Simulation summary

Q: What does Boltzmann equation in PET-MAD, on a structure that the potential relaxed and DFT didn't give for Cs2BaP2 (P63/mmc, no. 194) (temperature: 300)?
A: The average κL at 300 K (MLIP, BTE) is 1.04 W/m-K, the lattice thermal conductivity along the most conductive direction at 300 K from the Boltzmann transport equation with a machine-learned potential is 1.10 W/m-K, the smallest eigenvalue of κ_lat (ML potential, phonon BTE, T = 300 K) is 0.93 W/m-K, the MLIP-based Boltzmann-transport lattice thermal conductivity anisotropy (highest/lowest direction) at 300 K is 1.19, the average isotopically pure lattice thermal conductivity at 300 K (BTE, machine-learning potential) is 1.04 W/m-K and the avg. phonon linewidth/frequency (300 K, BTE, ML potential) is 4.8 %.

Q: What does Boltzmann equation in PET-OMat, on a structure that the potential relaxed and DFT didn't give for Li2UO4 (C2/m) (temperature: 300)?
A: The average κL at 300 K (MLIP, BTE) is 8.67 W/m-K, the lattice thermal conductivity along the most conductive direction at 300 K from the Boltzmann transport equation with a machine-learned potential is 16.98 W/m-K, the smallest eigenvalue of κ_lat (ML potential, phonon BTE, T = 300 K) is 3.19 W/m-K, the MLIP-based Boltzmann-transport lattice thermal conductivity anisotropy (highest/lowest direction) at 300 K is 5.32, the average isotopically pure lattice thermal conductivity at 300 K (BTE, machine-learning potential) is 8.70 W/m-K and the avg. phonon linewidth/frequency (300 K, BTE, ML potential) is 2.2 %.

Task: estimate the Boltzmann equation in PET-MAD, on a structure that the potential relaxed and DFT didn't result for LiLaGe2N4 (I-4, no. 82) (temperature: 300, grain: 20).
Answer: average κL at 300 K (MLIP, BTE) 4.21 W/m-K, lattice thermal conductivity along the most conductive direction at 300 K from the Boltzmann transport equation with a machine-learned potential 4.82 W/m-K, smallest eigenvalue of κ_lat (ML potential, phonon BTE, T = 300 K) 3.01 W/m-K, MLIP-based Boltzmann-transport lattice thermal conductivity anisotropy (highest/lowest direction) at 300 K 1.60, average isotopically pure lattice thermal conductivity at 300 K (BTE, machine-learning potential) 4.26 W/m-K and avg. phonon linewidth/frequency (300 K, BTE, ML potential) 2.3 %

Q: What does Boltzmann equation in PET-MAD, on a structure that the potential relaxed and DFT didn't give for Cs2Ag2TiS4 (P42/mcm) (temperature: 300)?
A: The average κL at 300 K (MLIP, BTE) is 0.94 W/m-K, the lattice thermal conductivity along the most conductive direction at 300 K from the Boltzmann transport equation with a machine-learned potential is 1.06 W/m-K, the smallest eigenvalue of κ_lat (ML potential, phonon BTE, T = 300 K) is 0.70 W/m-K, the MLIP-based Boltzmann-transport lattice thermal conductivity anisotropy (highest/lowest direction) at 300 K is 1.51, the average isotopically pure lattice thermal conductivity at 300 K (BTE, machine-learning potential) is 0.95 W/m-K and the avg. phonon linewidth/frequency (300 K, BTE, ML potential) is 3.9 %.

Task: estimate the Boltzmann equation in PET-MAD, on a structure that the potential relaxed and DFT didn't result for OsSb2 (Pnnm, no. 58) (temperature: 300).
Answer: average κL at 300 K (MLIP, BTE) 20.61 W/m-K, lattice thermal conductivity along the most conductive direction at 300 K from the Boltzmann transport equation with a machine-learned potential 23.19 W/m-K, smallest eigenvalue of κ_lat (ML potential, phonon BTE, T = 300 K) 18.25 W/m-K, MLIP-based Boltzmann-transport lattice thermal conductivity anisotropy (highest/lowest direction) at 300 K 1.27, average isotopically pure lattice thermal conductivity at 300 K (BTE, machine-learning potential) 21.14 W/m-K and avg. phonon linewidth/frequency (300 K, BTE, ML potential) 0.3 %

Task: estimate the Boltzmann equation in PET-MAD (on a structure that the potential relaxed and DFT didn't) result for ScGaO3 (C2/m, no. 12) (temperature: 300).
Answer: average κL at 300 K (MLIP, BTE) 19.40 W/m-K, lattice thermal conductivity along the most conductive direction at 300 K from the Boltzmann transport equation with a machine-learned potential 28.50 W/m-K, smallest eigenvalue of κ_lat (ML potential, phonon BTE, T = 300 K) 13.3 W/m-K, MLIP-based Boltzmann-transport lattice thermal conductivity anisotropy (highest/lowest direction) at 300 K 2.14, average isotopically pure lattice thermal conductivity at 300 K (BTE, machine-learning potential) 19.60 W/m-K and avg. phonon linewidth/frequency (300 K, BTE, ML potential) 1.1 %

Task: estimate the Boltzmann equation in PET-MAD, on a structure that the potential relaxed and DFT didn't result for KAuO2 (Cmcm, no. 63) (temperature: 300).
Answer: average κL at 300 K (MLIP, BTE) 5.37 W/m-K, lattice thermal conductivity along the most conductive direction at 300 K from the Boltzmann transport equation with a machine-learned potential 12.51 W/m-K, smallest eigenvalue of κ_lat (ML potential, phonon BTE, T = 300 K) 1.24 W/m-K, MLIP-based Boltzmann-transport lattice thermal conductivity anisotropy (highest/lowest direction) at 300 K 10.12, average isotopically pure lattice thermal conductivity at 300 K (BTE, machine-learning potential) 5.40 W/m-K and avg. phonon linewidth/frequency (300 K, BTE, ML potential) 3.0 %

Q: What does Boltzmann equation in PET-MAD, on a structure that the potential relaxed and DFT didn't give for SrBe2As2 (P-3m1, no. 164) (temperature: 300, grain: 50)?
A: The average κL at 300 K (MLIP, BTE) is 18.99 W/m-K, the lattice thermal conductivity along the most conductive direction at 300 K from the Boltzmann transport equation with a machine-learned potential is 21.93 W/m-K, the smallest eigenvalue of κ_lat (ML potential, phonon BTE, T = 300 K) is 13.12 W/m-K, the MLIP-based Boltzmann-transport lattice thermal conductivity anisotropy (highest/lowest direction) at 300 K is 1.67, the average isotopically pure lattice thermal conductivity at 300 K (BTE, machine-learning potential) is 19.17 W/m-K and the avg. phonon linewidth/frequency (300 K, BTE, ML potential) is 0.9 %.

Task: estimate the Boltzmann equation in PET-MAD, on a structure that the potential relaxed and DFT didn't result for OsS2 (Pnnm, no. 58) (temperature: 300).
Answer: average κL at 300 K (MLIP, BTE) 31.01 W/m-K, lattice thermal conductivity along the most conductive direction at 300 K from the Boltzmann transport equation with a machine-learned potential 39.10 W/m-K, smallest eigenvalue of κ_lat (ML potential, phonon BTE, T = 300 K) 23.83 W/m-K, MLIP-based Boltzmann-transport lattice thermal conductivity anisotropy (highest/lowest direction) at 300 K 1.64, average isotopically pure lattice thermal conductivity at 300 K (BTE, machine-learning potential) 31.80 W/m-K and avg. phonon linewidth/frequency (300 K, BTE, ML potential) 0.6 %

Task: estimate the Boltzmann equation in PET-MAD, on a structure that the potential relaxed and DFT didn't result for SrMg2TeO6 (Cmcm, no. 63) (temperature: 300).
Answer: average κL at 300 K (MLIP, BTE) 7.47 W/m-K, lattice thermal conductivity along the most conductive direction at 300 K from the Boltzmann transport equation with a machine-learned potential 9.39 W/m-K, smallest eigenvalue of κ_lat (ML potential, phonon BTE, T = 300 K) 4.89 W/m-K, MLIP-based Boltzmann-transport lattice thermal conductivity anisotropy (highest/lowest direction) at 300 K 1.92, average isotopically pure lattice thermal conductivity at 300 K (BTE, machine-learning potential) 7.60 W/m-K and avg. phonon linewidth/frequency (300 K, BTE, ML potential) 1.4 %

Q: What does Boltzmann equation in PET-MAD (on a structure that the potential relaxed and DFT didn't) give for GaAl2N3 (P3m1, no. 156) (temperature: 300)?
A: The average κL at 300 K (MLIP, BTE) is 116.2 W/m-K, the lattice thermal conductivity along the most conductive direction at 300 K from the Boltzmann transport equation with a machine-learned potential is 145.3 W/m-K, the smallest eigenvalue of κ_lat (ML potential, phonon BTE, T = 300 K) is 57.9 W/m-K, the MLIP-based Boltzmann-transport lattice thermal conductivity anisotropy (highest/lowest direction) at 300 K is 2.51, the average isotopically pure lattice thermal conductivity at 300 K (BTE, machine-learning potential) is 122.7 W/m-K and the phonon mean free path at 50% cumulative lattice thermal conductivity at 300 K (BTE, machine-learning potential) is 147.4 nm.

Q: What does Boltzmann equation in PET-MAD (on a structure that the potential relaxed and DFT didn't) give for MgF2 (Pbcn) (temperature: 300)?
A: The average κL at 300 K (MLIP, BTE) is 15.30 W/m-K, the lattice thermal conductivity along the most conductive direction at 300 K from the Boltzmann transport equation with a machine-learned potential is 17.70 W/m-K, the smallest eigenvalue of κ_lat (ML potential, phonon BTE, T = 300 K) is 12.9 W/m-K, the MLIP-based Boltzmann-transport lattice thermal conductivity anisotropy (highest/lowest direction) at 300 K is 1.37, the average isotopically pure lattice thermal conductivity at 300 K (BTE, machine-learning potential) is 15.50 W/m-K and the avg. phonon linewidth/frequency (300 K, BTE, ML potential) is 1.1 %.
Measurements on MgF2 (P42/mnm) find a thermal conductivity of 14.65 W/(m K) (polycrystal, 329 K, hot-pressed).